Computed values

When the reaction SiH2I2* → SiH2I* + I* on Si-terminated ZrSi2(021) (axes c < a < b) is calculated with harmonic transition-state theory on RPBE//rev-vdW-DF2 (remark: a pose with a barely broken bond is lower), the log10 of the backward rate constant in s⁻¹ (300 °C, per site at unit coverages) is -1.8.

When the loss of one H atom from adsorbed SiH2F2 to the Rh(100) surface, leaving SiHF2* and H* is calculated with harmonic transition-state theory on RPBE//rev-vdW-DF2 (remark: it probably has a faster way to split; no saddle was found on the path; a reactant or product has no intact minimum), the log10 of the backward rate constant in s⁻¹ (300 °C, per site at unit coverages) is 4.0.

When the reaction Co(tmeda)Cl2* + Si* → Co(tmeda)Cl* + SiCl* on Si-terminated CoSi2(111) (tmeda: tetramethylethylenediamine) is calculated with harmonic transition-state theory on r2SCAN+rVV10//rev-vdW-DF2 (remark: the same calculation in rev-vdW-DF2 missed its lab check on barriers; the barrier may be too low, as DFT didn't follow the whole path), the log10 of the backward rate constant in s⁻¹ (300 °C, per site at unit coverages) is 3.6.

When the dissociation of adsorbed SiH3Cl into adsorbed SiH3 and Cl on PF3-precovered Co/Si-terminated CoSi(100) (4.3 PF3/nm²) (surface cell area 1.17 nm²) is calculated with harmonic transition-state theory on r2SCAN+rVV10//rev-vdW-DF2 (remark: the same calculation in rev-vdW-DF2 missed its lab check on clean surfaces' barriers; the slab's lower magnetic state isn't used), the log10 of the backward rate constant in s⁻¹ (300 °C, per site at unit coverages) is 3.5 and the log10 of the reaction probability per collision from the gas (300 °C, if the layer doesn't block it) is -0.1.

When Si2H6* → SiH3SiH2* + H* on Si-terminated IrSi(011) (b < a < c) with 8.9 Cl nm⁻² preadsorbed (surface cell area 1.57 nm²) is calculated with harmonic transition-state theory on RPBE//rev-vdW-DF2, the log10 of the backward rate constant in s⁻¹ (300 °C, per site at unit coverages) is -7.5 and the log10 of the reaction probability per collision from the gas (300 °C, if the layer doesn't block it) is -22.9.

We ran harmonic transition-state theory on optB88-vdW//rev-vdW-DF2 on the bond-breaking step H2O2* → OOH* + hydrogen adatom on iridium (111) with a preadsorbed CH2CHCH2 density of 2.9 nm⁻² (surface cell area 1.03 nm²) (remark: the same calculation in rev-vdW-DF2 missed its lab check on clean surfaces' barriers; an adsorbed state may be short-lived) and found that its log10 of the backward rate constant in s⁻¹ (300 °C, per site at unit coverages) is 6.7.

We ran harmonic transition-state theory on optB88-vdW//rev-vdW-DF2 on the reaction Al(CH3CH(CH2)CH3)* + H* → Al* + CH3CH(CH3)CH3* on Al/Cu-terminated η2-CuAl(001) (axes b < c < a) (remark: the same calculation in rev-vdW-DF2 missed its lab check on barriers) and found that its log10 of the backward rate constant in s⁻¹ (300 °C, per site at unit coverages) is -0.7.

When the reaction Mo(CH2CHCH2)Cp(CO)2* + H* → Mo(CH2CHCH2)(CO)2* + CpH* on Mo(321) is calculated with harmonic transition-state theory on optB88-vdW//rev-vdW-DF2 (remark: the same calculation in rev-vdW-DF2 missed its lab check on barriers; the barrier may be far too high, as the path may not begin at the reactant's lowest pose; only an estimate, as no saddle converged), the log10 of the backward rate constant in s⁻¹ (300 °C, per site at unit coverages) is -1.5.

When Si3H8* + Cl* → SiH3SiH2SiH2* + HCl* over the Ni/Si-terminated (111) face of NiSi at an initial Cl coverage of 6.9 nm⁻² (surface cell area 1.16 nm²) is calculated with harmonic transition-state theory on RPBE//rev-vdW-DF2 (remark: the surface itself rearranges), the log10 of the backward rate constant in s⁻¹ (300 °C, per site at unit coverages) is 0.7.

When cleavage of Si3H8* into SiH3SiH2SiH2* + H* on a TaSi2(10-12) slab terminated by Si and pre-covered by 3.9 N(CH3)2 per nm² (surface cell area 1.53 nm²) is calculated with harmonic transition-state theory on RPBE//rev-vdW-DF2 (remark: the surface itself rearranges; the layer rearranges into a higher form than its reference, and a lower one may exist; an adsorbed state may be short-lived), the log10 of the backward rate constant in s⁻¹ (300 °C, per site at unit coverages) is 3.1.

We ran harmonic transition-state theory on RPBE//rev-vdW-DF2 on the reaction SiH4* → SiH3* + H* on Si-terminated PtSi(011) (axes b < a < c) precovered with 3.8 CH3 per nm² (surface cell area 1.58 nm²) and found that its log10 of the backward rate constant in s⁻¹ (300 °C, per site at unit coverages) is -3.9 and its log10 of the reaction probability per collision from the gas (300 °C, if the layer doesn't block it) is -10.3.

We ran harmonic transition-state theory on optB88-vdW//rev-vdW-DF2 on the reaction Si2H6* → 2 SiH3* on Si-terminated Mo3Si(110) precovered with 3.7 N(CH3)2 per nm² (surface cell area 1.35 nm²) (remark: the same calculation in rev-vdW-DF2 missed its lab check on clean surfaces' barriers; the layer rearranges into a higher form than its reference, and a lower one may exist; the search may have missed a lower arrangement of the layer) and found that its log10 of the backward rate constant in s⁻¹ (300 °C, per site at unit coverages) is 12.3 and its log10 of the reaction probability per collision from the gas (300 °C, if the layer doesn't block it) is 0.0.

When the reaction HCOOH* → HCO* + OH* on Ru(0001) precovered with 1.3 hfac per nm² (1.59 nm² cell, hfac: hexafluoroacetylacetonate) is calculated with harmonic transition-state theory on optB88-vdW//rev-vdW-DF2 (remark: the same calculation in rev-vdW-DF2 missed its lab check on clean surfaces' barriers), the log10 of the backward rate constant in s⁻¹ (300 °C, per site at unit coverages) is 5.4.

We ran harmonic transition-state theory on r2SCAN+rVV10//rev-vdW-DF2 on the surface reaction Ni(CO)4(a) → Ni(CO)3(a) + CO(a) on Si-terminated NiSi2(111) with Ni preadsorbed at 15.6 atoms nm⁻² (surface cell area 1.15 nm²) (remark: the same calculation in rev-vdW-DF2 missed its lab check on clean surfaces' barriers; the saddle is mainly another motion than the bond's breaking) and found that its log10 of the backward rate constant in s⁻¹ (300 °C, per site at unit coverages) is -14.4 and its log10 of the reaction probability per collision from the gas (300 °C) is 0.0.

When the reaction Ru(chd)(CO)* → Ru(chd)* + CO* on Ru/Si-terminated CsCl-type RuSi(110) precovered with 14.4 Si per nm² (0.97 nm² cell, chd: 1,3-cyclohexadiene) is calculated with harmonic transition-state theory on optB88-vdW//rev-vdW-DF2 (remark: the same calculation in rev-vdW-DF2 missed its lab check on clean surfaces' barriers; the surface itself rearranges; an adsorbed state may be short-lived; the saddle has no imaginary mode on a rigid slab), the log10 of the backward rate constant in s⁻¹ (300 °C, per site at unit coverages) is 3.6.

When the reaction AlH2(hfac)* → AlH2* + hfac* on Al/Cu-terminated θ-CuAl2(101) (hfac: hexafluoroacetylacetonate) is calculated with harmonic transition-state theory on RPBE//rev-vdW-DF2 (remark: the surface itself rearranges; the saddle has no imaginary mode on a rigid slab; the barrier may be too low, as DFT didn't follow the whole path; DFT didn't follow the whole path), the log10 of the backward rate constant in s⁻¹ (300 °C, per site at unit coverages) is 11.1.

We ran harmonic transition-state theory on optB88-vdW//rev-vdW-DF2 on SiH2I2(ads) → SiHI2(ads) + H(ads) on C54 TiSi2(111) (Si termination, CH3CH(CH3)O precoverage 4.4 nm⁻²) (surface cell area 1.36 nm²) (remark: the same calculation in rev-vdW-DF2 missed its lab check on clean surfaces' barriers; the surface itself rearranges; the layer rearranges into a higher form than its reference, and a lower one may exist; the layer has a lower arrangement that the search missed; counts from the reactant's rearranged layer; the top may be too high, as its layer is in a higher form than the reactant's; the search may have missed a lower arrangement of the layer) and found that its log10 of the backward rate constant in s⁻¹ (300 °C, per site at unit coverages) is 1.2.

When the reaction Ni(tmeda)Cl2* + Al(CH3)3* → Ni(tmeda)Cl* + Al(CH3)3Cl* on Ni(111) (tmeda: tetramethylethylenediamine) is calculated with harmonic transition-state theory on r2SCAN+rVV10//rev-vdW-DF2 (remark: the same calculation in rev-vdW-DF2 missed its lab check on barriers; a bond is so stretched that an adsorbate may be little more than its pieces; the path may rise further; only an estimate, as no saddle converged), the log10 of the backward rate constant in s⁻¹ (300 °C, per site at unit coverages) is 5.3.

When the reaction Si2H6* → SiH3SiH2* + H* on Si-terminated Mo5Si3(110) is calculated with harmonic transition-state theory on r2SCAN+rVV10//rev-vdW-DF2 (remark: the same calculation in rev-vdW-DF2 missed its lab check on barriers; it probably has a faster way to split; no saddle, as the path falls straight to the products; a reactant or product has no intact minimum), the log10 of the backward rate constant in s⁻¹ (300 °C, per site at unit coverages) is 6.3.

When SiF2I2* → SiF2I* + I* on the Si-terminated (10-11) surface of hexagonal MoSi2 is calculated with harmonic transition-state theory on r2SCAN+rVV10//rev-vdW-DF2 (remark: the same calculation in rev-vdW-DF2 missed its lab check on barriers; the surface itself rearranges), the log10 of the backward rate constant in s⁻¹ (300 °C, per site at unit coverages) is -4.9.

When Pt(CH3)(CO)2* → Pt(CH3)(CO)* + CO* on Pt(111) is calculated with harmonic transition-state theory on optB88-vdW//rev-vdW-DF2 (remark: the same calculation in rev-vdW-DF2 missed its lab check on barriers), the log10 of the backward rate constant in s⁻¹ (300 °C, per site at unit coverages) is 9.1.

We ran harmonic transition-state theory on RPBE//rev-vdW-DF2 on MoF5_ads + H_ads → MoF4_ads + HF_ads on Mo2N(001) (β phase, Mo/N-terminated) (remark: a lower minimum than the products' lies just after the saddle; the path's real top is probably higher; only an estimate, as no saddle converged) and found that its log10 of the backward rate constant in s⁻¹ (300 °C, per site at unit coverages) is 9.0.

When the reaction RhCp(CO)2* → Rh(cyclo[CCHCHCHCH])(CO)2* + H* on Al/Rh-terminated RhAl(110) is calculated with harmonic transition-state theory on r2SCAN+rVV10//rev-vdW-DF2 (remark: the same calculation in rev-vdW-DF2 missed its lab check on barriers; an adsorbate's ring lies on the surface, and has nearly left its metal), the log10 of the backward rate constant in s⁻¹ (300 °C, per site at unit coverages) is 4.3.

We ran harmonic transition-state theory on RPBE//rev-vdW-DF2 on the reaction SiI3CH3* → SiI2CH3* + I* on Si-terminated HfSi(210) (axes b < c < a) (remark: it probably has a faster way to split; no saddle was found on the path) and found that its log10 of the backward rate constant in s⁻¹ (300 °C, per site at unit coverages) is 3.5 and its log10 of the reaction probability per collision from the gas (300 °C) is 0.0.